{"formula": "intermetallic TiCo", "sg": "R-3m", "xc": "DFT (PBE)", "remark": "doubtful: the cell and its end members may not have kept one structure", "mixing enthalpy (reference states: Ti and Co, both in space group P63/mmc) [meV per atom]": -350.9}